According to DFT-r2SCAN, In2GeSiO7 (Cm) has an electron effective mass m* of 0.32 m₀.